Within r2SCAN+rVV10 with HSE06 band edges, La₂Pd₂O₅(111) grown on GeSe(100) is found to have an Ev(La₂Pd₂O₅) - Ev(GeSe) of -1.44 eV and an Ec(La₂Pd₂O₅) - Ec(GeSe) of 0.0859 eV.
the MoO₃/Bi₂Se₃ vdW heterojunction was studied in r2SCAN+rVV10 (remark: unreliable, as it has next to no gap), where its interlayer binding energy equals 9.20 meV Å⁻², its separation between the two sheets equals 2.96 angstrom and its interface dipole Δ equals 0.577 eV.
Within r2SCAN+rVV10 with HSE06 band edges, C2/m CuAl(001) on Ima2 Ba2In2O5(100) (remark: this method failed a lab check: a barrier's change between two metals on one substrate) is found to have a φBn of 0.398 eV and a φBp of 1.78 eV.
the Al₀.₈₁₂₅Ga₀.₁₈₇₅As/Al₀.₁₈₇₅Ga₀.₈₁₂₅As₀.₇₅P₀.₂₅ interface, pseudomorphic on GaAs(001) was studied in HSE06 + SOC, where its Ec(Al₀.₁₈₇₅Ga₀.₈₁₂₅As₀.₇₅P₀.₂₅) - Ec(Al₀.₈₁₂₅Ga₀.₁₈₇₅As) equals 0.0571 eV, its Ev(Al₀.₈₁₂₅Ga₀.₁₈₇₅As) - Ev(Al₀.₁₈₇₅Ga₀.₈₁₂₅As₀.₇₅P₀.₂₅) equals -0.293 eV, its calculated bandgap of Al₀.₈₁₂₅Ga₀.₁₈₇₅As equals 1.97 eV and its calculated bandgap of Al₀.₁₈₇₅Ga₀.₈₁₂₅As₀.₇₅P₀.₂₅ equals 1.73 eV.
Within r2SCAN+rVV10, I4/mmm In(101) on P6/mmm ZrB2(11-20), fit 3 is found to have an ideal work of separation (W_sep) of 2.34 J m⁻², a smallest cross-interface atomic separation of 2.40 angstrom and a ΔΦ (In relative to ZrB₂) of -0.185 eV.
P42/mnm TiO2(100) on F-43m AlSb(110) was studied in r2SCAN+rVV10 with HSE06 band edges, where its Ev(TiO₂) - Ev(AlSb) equals -3.01 eV and its Ec(TiO₂) - Ec(AlSb) equals -1.19 eV.
a NbAs₂(001) contact to ZrGeTe₄(010) was studied in r2SCAN+rVV10 with HSE06 band edges (remark: this method failed a lab check: a barrier's change between two metals on one substrate), where its φBn equals 0.338 eV and its φBp equals 0.300 eV.
Pm-3m HfRu(110) on Ibam Ba2ZnAs2(010) was studied in r2SCAN+rVV10 with HSE06 band edges (remark: this method failed a lab check: a barrier's change between two metals on one substrate), where its φBn equals 0.0437 eV and its φBp equals 1.07 eV.
Ti₃AlN(100) on a Li₂Te(111) substrate, fit 2 was studied in r2SCAN+rVV10, where its smallest cross-interface atomic separation equals 2.64 angstrom and its interface dipole Δ equals 1.93 eV.
Measurements on Au on GaN find a Schottky barrier for holes of 1.9 eV (p-type, chemically cleaned, air-exposed, SXPS). Measurements on Au on GaN (2H) find a Schottky barrier for electrons of 1.04 eV ((0001) face, n-type, laterally homogeneous, image-force lowering not corrected, BEEM). Within r2SCAN+rVV10 with HSE06 band edges, an Au(100) contact to cubic GaN(100) (remark: this method failed a lab check: a barrier's change between two metals on one substrate) is found to have a φBn of 1.02 eV and a φBp of 1.99 eV.
the Rh(111)/Y₂SiO₅(1̄11) interface was studied in r2SCAN+rVV10, where its separation between the metal and substrate slabs equals 2.07 angstrom.
Within r2SCAN+rVV10, In(001) on a Ti₂InN(101̄0) substrate is found to have an ideal work of separation (W_sep) of 1.42 J m⁻², a smallest cross-interface atomic separation of 2.52 angstrom and a ΔΦ (In relative to Ti₂InN) of 0.0728 eV.
NaMgAs(001) grown on TiO₂(100) [P4₂/mnm] was studied in r2SCAN+rVV10 with HSE06 band edges, where its Ev(NaMgAs) - Ev(TiO₂) equals 2.84 eV and its Ec(NaMgAs) - Ec(TiO₂) equals 1.22 eV.
Within r2SCAN+rVV10, ZnTe(110) on a LaInO₃(001) substrate is found to have an ideal work of separation (W_sep) of 1.12 J m⁻², a smallest cross-interface atomic separation of 1.97 angstrom and an interface dipole Δ of 1.12 eV.
Au(111) on a BaF₂(111) substrate was studied in r2SCAN+rVV10, where its smallest cross-interface atomic separation equals 2.59 angstrom and its interface dipole Δ equals 0.765 eV.
Within r2SCAN+rVV10 with HSE06 band edges, an Al(110) contact to Ag₃PSe₄(010) (remark: this method failed a lab check: a barrier's change between two metals on one substrate) is found to have a φBn of 0.488 eV and a φBp of 0.840 eV.
Within r2SCAN with hybrid band edges, 4H-SiC with an a-NbO₁.₅₂N₀.₆₅ overlayer (remark: a learned potential made the glass; this method failed a lab check: barrier for electrons) is found to have a conduction band offset (barrier for electrons) of -0.576 eV.
CrB-type VB was studied in r2SCAN+rVV10, where its net magnetization equals 0.0 μB/atom.
AlGaN₂(100) [wurtzite (11-20)] grown on ZnGeP₂(100) was studied in r2SCAN+rVV10 with HSE06 band edges, where its Ev(AlGaN₂) - Ev(ZnGeP₂) equals -1.47 eV and its Ec(AlGaN₂) - Ec(ZnGeP₂) equals 1.05 eV.
LaSeF(101̄0) on a CaSe(100) substrate was studied in r2SCAN+rVV10, where its ideal work of separation (W_sep) equals 0.703 J m⁻², its smallest cross-interface atomic separation equals 2.16 angstrom and its interface dipole Δ equals 0.400 eV.
Mo(100) on a ferroelectric orthorhombic ZrO₂(100) substrate was studied in r2SCAN+rVV10 (remark: this method failed a lab check: work of separation), where its ideal work of separation (W_sep) equals 2.44 J m⁻².
Within r2SCAN+rVV10, rhombohedral MoS₂(0001) on a GaP(110) substrate is found to have an ideal work of separation (W_sep) of 0.271 J m⁻², a smallest cross-interface atomic separation of 3.37 angstrom and an interface dipole Δ of 0.0793 eV.
Within r2SCAN+rVV10, Pm-3n Nb3Te(110) on Fm-3m K2S(110) is found to have a smallest cross-interface atomic separation of 2.58 angstrom and an interface dipole Δ of 1.97 eV.
Within r2SCAN+rVV10 with HSE06 band edges, K₂Se₃(100) grown on Ta₃N₅(001) is found to have an Ev(K₂Se₃) - Ev(Ta₃N₅) of 0.425 eV and an Ec(K₂Se₃) - Ec(Ta₃N₅) of -0.327 eV.